Computed values

Formula & Space group & Case & Method & Remark & Result \\
\hline
gas-phase dissociative ionization e⁻ + ZnH(iPr) → Zn(iPr)⁺ + H + 2 e⁻ & - & - & ωB97M-V//ωB97X-D3(BJ) & not checked against measurements & 0 K thermochemical limit for the reaction 10.04 eV \\
Al7N8Sc & Cm, no. 8 & substitutional titanium impurity at the aluminum site (Ti_Al), an ordered alloy, on the 2a site with 4 N neighbours at a mean 1.91 Å & G0W0@r2SCAN + r2SCAN relaxation energies & less sure for a partly filled d or f shell; the host's gap may be too narrow; not converged with the cell's size; not checked against measurements & (+/0) donor level above the valence band 3.90 eV \\
a-InGaO (In:Ga = 1:1) & - & In atom (bonded to 7 O; 3.89 Å from the defect) at interstitial H (charge -1; as H on metal; nearest metals Ga at 1.7 Å, In at 2.0 Å, In at 2.7 Å, Ga at 3.0 Å and In at 3.6 Å) & HSE06 on r2SCAN geometries & such values missed their lab check, which had only other elements; a learned potential made the glass; usually not the lowest form at this charge & C_Q(¹¹⁵In) -368 MHz \\
H/Si(100)-(2×1) at 1 ML coverage (one H on each dimerized Si) & - & band of the symmetric C-H stretch of CH2 bonded to C and Si (mixed with the C-H stretch of CH2 bonded to two C; one mode per cell) at the reacting site after the step Si-H* + Si(nPr)(OMe)3 → Si-Si(nPr)(OMe)2* + MeOH, 1.2 nm² cell & PBEsol & the product may have lower forms & ⟨d⟩ of the stretching bonds 1.108 Å \\
gaseous GeMe(NH2)⁺ & - & doublet, cation of: amido(methyl)germanium & ωB97X-D3(BJ) & - & zero point energy (ZPE) 1.684 eV; lowest harmonic frequency 37 cm^-1; highest vibrational frequency in the harmonic approximation 3664 cm^-1 \\
AlNi & Pm-3m, no. 221 & surface step with line direction [1-11] on the (110) plane, unreconstructed, one layer high, from the vicinal (4 3 -1) surface with terraces 8.2 Å wide & RPBE on rescaled PBEsol geometries & such dipoles came out smaller than the few measured ones & dipole moment per step-edge period μ_step (positive for a work function decrease) 0.158 D \\
cassiterite (O2Sn) & - & substitutional nitrogen impurity at the oxygen site (N_O), charge +3, spin 1, about C1 symmetry, nucleus: Sn with 6 O at 1.96 to 2.30 Å, 3.15 Å from the atom with the most spin & DD-PBE0 on HSE06 geometries & this charge is never the stable one; the isotropic part lacks core polarization & a_iso(¹¹⁹Sn) -38.1 MHz; axial hyperfine parameter b(¹¹⁹Sn) in A∥ = a + 2b -7.02 MHz \\
aqueous-phase addition reaction [WO4]²⁻ + C4H6O6 → [WO2(C4H3O6)(OH)(H2O)]²⁻ & - & ligand, in any protonation state: L-tartrate & PBE0-D3(BJ)/SMD//B3LYP-D4 with no outer waters & not checked against measurements, and ωB97M-V/SMD's mean absolute error on binding constants is 8.1 log units & base-10 logarithm of the equilibrium constant at 25 °C 12.4 \\
the gas-phase reaction HfCpCl3 + cyclo[NHSiH2NHSiH2] → Hf(NHSiH2NHSiH2Cl)CpCl2 & - & second reactant: a molecular model of a silazane ring of two Si; surface modeled: silicon nitride & r2SCAN-D4//ωB97X-D3(BJ) & not checked against measurements; a structure keeps a stray imaginary mode & enthalpic barrier at 298 K from infinitely separated reactants along the singlet reaction path -9.7 kJ mol⁻¹ \\
brookite-type TiO2 in which zirconium replaces 3 of the titanium atoms in 8 formula units & - & one quasi-random cell, stress-free & LDA & the same calculation in r2SCAN+rVV10 missed its lab check; the brookite cell is partly reconstructed; these methods wrongly put other TiO2 phases below rutile; the brookite cell's phonons weren't tested & energy relative to rutile -61.9 meV per formula unit \\
homogeneous gas-phase protolytic reaction between SiH2Cl2 and (CH3)3CNH2 producing SiHCl2NHC(CH3)3 and H2 & - & - & ωB97X-D3(BJ) & - & Si-N distance (new bond, first product) 1.69 Å; Mayer bond order of the new Si-N bond in the first product 1.25; first product's Hirshfeld charge on silicon 0.37 e; length of the hydrogen–hydrogen bond formed in the second reaction product 0.76 Å; MBO of the newly formed H–H bond in the second product 1.00 \\
amorphous SiO2 with 4.1 OH per nm² & - & etch step (*O)3Si(OH) + HCOOH(g) → (*O)2Si(OCHO)(OH) + *OH (HCOOH breaking the Si-O back bond), at the Si that starts bonded to O at 1.59, O at 1.62, O at 1.64 and O at 1.65 Å, whose 1.62 Å bond breaks, 1.45 nm² cell & RPBE//r2SCAN+rVV10 & not checked against measurements; one patch of a glass that a learned potential made; one site of one small amorphous model; the surface is metastable, as it has a lower form & reactant adsorption energy (negative if bound) -0.30 eV; ΔE_rxn from isolated reactants to product 1.15 eV; E(product) − E(separated reactants) at the best site found -0.32 eV \\
free-standing (110) slab of monoclinic (P21/c) HfO2 with 8 cation layers & - & with 5 H2O taken up on each face per 38 Å² cell & r2SCAN+rVV10 & not checked against measurements & mean bond distance from surface O to its 3 nearest-neighbor cations 2.08 Å; mean net Bader charge of surface O coordinated to 3 metal atoms -1.30 e; ⟨dM–OH⟩ for 1-coordinate surface OH 2.09 Å; average net charge from Bader analysis of surface OH coordinated to 1 metal center -0.69 e; average M–OH bond length for surface OH coordinated to 2 cations 2.14 Å; average Bader charge per surface OH group with 2 cation neighbors -0.68 e \\
amorphous 1:3:2 indium-gallium-zinc oxide & - & O atom (bonded to 1 In and 2 Ga at 1.88 to 2.17 Å), defect-free, quenched sample 3 & HSE06 on r2SCAN geometries & such values missed their lab check; a learned potential made the glass & ¹⁷O C_Q 3.34 MHz \\
OH-terminated amorphous Al2O3 (7.2 OH nm⁻²) & - & N atom (bonded to 3 C; one of 2 alike) of intact adsorbed 1,3-dimethylimidazol-2-ylidene, coverage 0.90 per nm² & HSE06 ΔSCF on r2SCAN+rVV10 geometries & not checked against measurements; one small patch, and a learned potential made the glass; the surface is metastable, as it has a lower form & core-level N 1s binding-energy shift (relative to N bonded to 3 C in gaseous IMe) 0.94 eV \\
hexagonal wurtzite ZnO containing magnesium on 50% of cation sites, arranged as whole columns along [0001] & - & stress-free, Zn24Mg24O48 cell, lowest unconstrained path found for polarization reversal in 48 formula units & r²SCAN & not checked against measurements; its saddle is one of uniform reversal & barrier height for polarization switching 44.3 meV per formula unit \\
a-InGaO (In:Ga = 1:2) & - & In atom (neighbours O at 2.02, 2.08, 2.15, 2.16 and 2.24 Å; nearest metal Ga at 3.35 Å; 3.83 Å from the defect) at an O vacancy (charge +1; the missing O was bonded to 1 In and 2 Ga; nearest metals Ga at 1.5 Å, Ga at 2.1 Å, In at 2.2 Å, Ga at 3.4 Å and Ga at 3.4 Å) & HSE06 on r2SCAN geometries & a learned potential made the glass; this form is never the stable one in HSE06 & local s spin magnetization inside the PAW sphere 0.000 electrons; p-projected spin density integrated over the atomic PAW sphere 0.000 electrons; nd↑ − nd↓ in the atom's PAW sphere 0.000 electrons \\
initially bare Al(100), after adsorbing 0.8 Cl per nm² & - & removal of one surface atom as Al(g), 1.27 nm² cell & RPBE//r2SCAN+rVV10 & not checked against measurements; an upper bound & E_removal (easiest site found, any ligands from the surface) 3.27 eV \\
amorphous Si3N4 surface with 4.3 NH2 nm⁻² and 4.3 NH nm⁻² & - & reaction Ru(dmbd)(CO)3 → Ru(dmbd)(CO)2* + CO (Ru(dmbd)(CO)3 = tricarbonyl(2,3-dimethylbutadiene)ruthenium) at a full inhibitor layer of acetylacetone (enol) (bound by Hacac + NH2* → C5H7O2* + NH3; 3.4 per nm²), 1.16 nm² cell, gas at 10 Pa & transition-state theory on optB88-vdW//r2SCAN+rVV10 & not checked against measurements; a structure isn't fully relaxed; from a constrained structure, not a true saddle; its edge-sharing tetrahedra may be unusually reactive; one patch of a glass that a learned potential made; the slab has a lower form; with estimated vibrations & decadic logarithm of the rate coefficient in s⁻¹ for reaction out of the adsorbed state at 250 °C -59.8 \\
gaseous HfCp & - & name: (cyclopentadienyl)hafnium & ωB97M-V//ωB97X-D3(BJ) & not checked against measurements; spin-contaminated & IP_vert 6.02 eV \\
adsorbed SOCl2 on a bare monoclinic ZrO2 (-111) surface & - & coverage 0.75 per nm², reacted: split into SOCl (on O and Zr) and Cl (on Zr), 1 S-Cl bond opened & ωB97M-V//r2SCAN+rVV10 & not checked against measurements; other products may be lower & ΔE_ads, reactive, from the gas phase (exothermic < 0) -3.40 eV \\
Ni-doped polar orthorhombic HfO2 (Pca2₁) with Ni on 6.25% of cation sites and charge-compensating vacancies on 3.12% of O sites & - & stress-free, one quasi-random Hf30Ni2O62 cell, single domain, axis 1 the long one and 3 along the polarization as counted from fluorite & PBEsol & not checked against measurements & d33 -1.1 pm/V; d31 -1.6 pm/V; d32 -1.9 pm/V; d15 -1.0 pm/V; d24 8.1 pm/V; effective d33,f of a film clamped by its substrate, along c -2.28 pm/V \\
gaseous Se(NEt2)2 & - & - & PBE0-D3(BJ) & - & shortest Se-N distance, centre to ligand 1.836 Å; longest Se-N bond length, centre to ligand 1.853 Å; IAO partial charge of the central Se atom 0.41 e; Q_Bader of the central Se 0.69 e \\
gaseous CF3CHF⁻ & - & singlet, anion of: 1,2,2,2-tetrafluoroethyl radical & ωB97X-D3(BJ) & - & minimum Hirshfeld atomic charge q(F) -0.23 e; highest net charge on an individual fluorine atom from Hirshfeld population analysis -0.14 e; net charge on the CH group from Hirshfeld population analysis -0.41 e; Hirshfeld charge of the C atom with no attached H 0.10 e \\